First-principles data

Compound	System	Theory	Remark	Energy of the saddle point relative to the starting site (without zero-point energy) [eV]
upward diffusion of subsurface boron at the Al/Co-terminated (110) facet of CoAl	1.5 B/nm², most stable site at 2.15–4.3 Å depth → most stable site at depth ≤ 2.15 Å	RPBE on rescaled rev-vdW-DF2 geometries	not checked against measurements; a whole plane shifted sideways, so it may depend on the slab's size; not the effective barrier, as the route passes a lower minimum that would trap the atom	0.60